Simulation summary

| formula | space group | case | functional | remark | result |
|---|---|---|---|---|---|
| Cu4Ag3(110) surface | I4/mmm | - | DFT (r2SCAN) | - | WF 4.41 eV |
| Sc8Ti9RhB36 | R-3m | - | DFT (r2SCAN) | - | net magnetic moment μ 0.00 μ_B/atom |
| Pd5Sn7 | C2 | - | DFT (r2SCAN) | - | formation enthalpy -0.38 eV atom⁻¹ |
| Ba3Si4P6 | P2_1/m | - | DFT (r2SCAN) | - | crystal density 3.73 g/cm^3; decomposition energy ΔE_d (compound minus competing phases) -1 meV per atom; atomisation energy per atom 4.29 eV atom⁻¹ |
| Hg3CdTe4 | P-43m | interstitial C atom | r2SCAN+rVV10 | with the framework broken | binding energy E_b of one inserted C atom -4.82 eV |
| indium sesquiselenide | P-3m1 | - | r2SCAN+rVV10 | - | work function difference ΔΦ between the two faces of a free-standing layer 0.00 eV |
| cubic perovskite strontium ferrate(IV) | - | (110) surface | DFT (r2SCAN) | - | WF 5.77 eV |
| α-MoO3 | Pnma | - | G0W0@r2SCAN | - | calculated difference between the direct and fundamental G0W0 band gaps without excitonic effects 0.98 eV |
| MnGa2(111) surface | P4/mmm | - | DFT (r2SCAN) | - | E_surf 1.31 J m-2 |
| B2 TiCo(110) surface | - | - | RPBE | on (110), next to Co and Ti | dissociative chemisorption energy of H2O with fragments on neighbouring sites at the RPBE level -2.12 eV |
| AgGaGeSe4 | I-4 | - | r2SCAN+rVV10 | - | lowest E_f (antisite pair) 0.35 eV |
| GdNi(SO4)(OH)3 | Pnma | - | r2SCAN+U | the magnetic order is undecided | net magnetic moment μ 0.00 μ_B/atom |